| Crystal | Space group | Case | Functional | Remark | Result |
|---|---|---|---|---|---|
| rutile (TiO2) | - | Ti-site Cu, charge -1, spin 1, about D2h symmetry, nucleus: Cu with 6 O at 1.99 Å, part of the defect and with the most spin | hybrid DFT (HSE06) | not checked against measurements | nuclear quadrupole coupling constant e²qQ/h of ⁶³Cu -19.8 MHz; electric field gradient asymmetry parameter 0.54 |
| β-Ga2O3 | C2/m | Ga-site Cu, charge +1, spin 3/2, on the Ga site with 6 O at a mean 2.00 Å, about Cs symmetry, nucleus: Cu with 6 O at 1.94 to 2.03 Å, part of the defect and with the most spin | DD-PBE0 on HSE06 geometries | not checked against measurements | nuclear quadrupole coupling constant e²qQ/h of ⁶³Cu -13.5 MHz |
| rutile GeO2 | - | Ge-site Cu, charge -1, spin 1, about D2h symmetry, nucleus: Cu with 6 O at 1.94 to 1.96 Å, part of the defect and with the most spin | r2SCAN on HSE06 geometries | not checked against measurements | nuclear quadrupole coupling constant e²qQ/h of ⁶³Cu -9.20 MHz |
| monoclinic ZrO2 | P21/c | Zr-site Cu, charge 0, spin 1/2, about C1 symmetry, nucleus: Cu with 4 O at 1.81 to 1.89 Å, part of the defect, 3.07 Å from the atom with the most spin | r2SCAN on HSE06 geometries | not checked against measurements | nuclear quadrupole coupling constant e²qQ/h of ⁶³Cu 80.8 MHz |
| α-quartz SiO2 | P3221 | N on O's site next to interstitial Cu, charge -1, spin 1/2, about C1 symmetry, nucleus: Cu with 1 N at 1.90 Å, 1 Si at 2.31 Å and 1 O at 2.36 Å, part of the defect and with the most spin | PBEsol on HSE06 geometries | not checked against measurements; this charge is never the stable one | nuclear quadrupole coupling constant e²qQ/h of ⁶³Cu 52.5 MHz |
| 4H-SiC | - | Si-site Cu, 4H polytype, charge -2, spin 1/2, on the hexagonal site of Si, about Cs symmetry, nucleus: Cu with 4 C at 2.01 to 2.05 Å, part of the defect and with the most spin | r2SCAN on HSE06 geometries | not checked against measurements | nuclear quadrupole coupling constant e²qQ/h of ⁶³Cu 71.2 MHz |
| wurtzite ZnO | P63mc | vacancy on the Zn sublattice complexed with Zn-site Cu, charge +1, spin 2, about C1 symmetry, nucleus: Cu with 4 O at 1.82 to 1.94 Å, part of the defect and with the most spin | hybrid DFT (HSE06) | not checked against measurements; the ground state is unsure; sensitive to the k-mesh; rough, as it's sensitive to the k-mesh | nuclear quadrupole coupling constant e²qQ/h of ⁶³Cu 63.7 MHz; electric field gradient asymmetry parameter 0.72 |
| HfZrO4 | Pc | Cu on Hf's site, polar orthorhombic phase, Hf and Zr in alternate (001) planes, charge +1, spin 2, about C1 symmetry, nucleus: Cu with 6 O at 1.94 to 2.22 Å, part of the defect and with the most spin | DD-PBE0 on HSE06 geometries | not checked against measurements; this charge is never the stable one; a lower, rearranged state exists | nuclear quadrupole coupling constant e²qQ/h of ⁶³Cu -7.52 MHz |
| alpha-Al2O3 | R-3c | Cu on Al's site, charge 0, spin 1, about C3 symmetry, nucleus: Cu with 6 O at 1.93 to 2.00 Å, part of the defect and with the most spin | DD-PBE0 on HSE06 geometries | not checked against measurements | nuclear quadrupole coupling constant e²qQ/h of ⁶³Cu 0.11 MHz |
| diamond cubic Si | Fd-3m | interstitial Cu atom complexed with Zn at a substitutional site, charge +1, spin 1, about C3v symmetry, nucleus: Cu with 1 Zn at 2.34 Å and 6 Si at 2.55 to 2.58 Å, part of the defect, 2.58 Å from the atom with the most spin | DD-PBE0 on HSE06 geometries | not checked against measurements; the ground state is unsure; probably depends on the cell's size | nuclear quadrupole coupling constant e²qQ/h of ⁶³Cu -0.20 MHz |
| monoclinic HfO2 | P21/c | Cu on Hf's site, charge -1, spin 1, about C1 symmetry, nucleus: Cu with 6 O at 1.92 to 2.31 Å, part of the defect and with the most spin | DD-PBE0 on HSE06 geometries | not checked against measurements; the ground state is unsure | nuclear quadrupole coupling constant e²qQ/h of ⁶³Cu -10.8 MHz |
| cubic In2O3 | - | In-site Cu, charge 0, spin 1, on the In site with 6 O at a mean 2.18 Å, about S6 symmetry, nucleus: Cu with 6 O at 2.05 to 2.06 Å, part of the defect and with the most spin | DD-PBE0 on HSE06 geometries | not checked against measurements | nuclear quadrupole coupling constant e²qQ/h of ⁶³Cu 4.77 MHz |
| zinc-blende SiGe | F-43m | Cu on Si's site, an ordered alloy, charge 0, spin 1/2, about Cs symmetry, nucleus: Cu with 4 Ge at 2.33 to 2.39 Å, part of the defect, 2.39 Å from the atom with the most spin | hybrid DFT (HSE06) | not checked against measurements; not the lowest state that a search found; not HSE06's ground state; probably depends on the cell's size; a mean over unlike nuclei or directions; sensitive to the k-mesh; rough, as it's sensitive to the k-mesh; the sign means little, as η is near 1 | nuclear quadrupole coupling constant e²qQ/h of ⁶³Cu 37.6 MHz; electric field gradient asymmetry parameter 0.92 |